Crystal; Space group; Case; Functional; Result
Zn2Ru3; #164; -; DFT-r2SCAN; E_form 0.0 eV atom⁻¹
MoTe; #176; (21-30) surface; DFT (LDA); E_vac − EF 5.0 eV
LiNbO3-type magnesium titanate; #161; fluorine-on-oxygen substitution (FO); r²SCAN, against HSE06's band edges; "donor transition level below the conduction band minimum 1.02 eV; ionisation energy of the defect's deepest level with respect to the closer band edge 1.02 eV"
GaTeI; #14; -; r²SCAN+D4; exfoliation energy (E_exf) 11.9 meV Å⁻²